Computed values

PET-MAD-S 1.6 (machine-learned potential) predicts that SnCu2ZrHfSiP2 in P-4m2 (2/2 superlattice) has a volume per atom of 16.2 Å³ per atom.